First-principles data

* BN(ads) on TaSi2(10-12) with Si termination: rev-vdW-DF2 shortest B–Si bond length between adsorbate and surface 2.14 Å, shortest B–Ta bond length between adsorbate and surface 2.39 Å, shortest N–Si bond length between adsorbate and surface 1.81 Å, shortest N–Ta bond length between adsorbate and surface 2.23 Å, B–N bond length in the adsorbate 1.42 Å
* BH3 on unpassivated NiSi(010) in Pnma notation (short axis = b), adsorbed without dissociation, 0.89/nm²: vdW-DF2 (remark: the thin slab distorts; the surface is metastable, as it has a lower form) shortest bond from adsorbate B to surface Si 2.10 Å
* BC(ads) on NbSi2(10-12) with Si termination: rev-vdW-DF2 shortest B–Si bond length between adsorbate and surface 2.11 Å, shortest B–Nb bond length between adsorbate and surface 2.40 Å, shortest C–Si bond length between adsorbate and surface 1.77 Å, shortest C–Nb bond length between adsorbate and surface 2.27 Å, B–C bond length in the adsorbate 1.46 Å
* BC on Si-terminated RhSi(011) (MnP prototype, axes b < a < c): rev-vdW-DF2 shortest B–Si bond length between adsorbate and surface 1.87 Å, shortest B–Rh bond length between adsorbate and surface 2.35 Å, shortest C–Si bond length between adsorbate and surface 1.74 Å, shortest C–Rh bond length between adsorbate and surface 2.25 Å, B–C bond length in the adsorbate 1.41 Å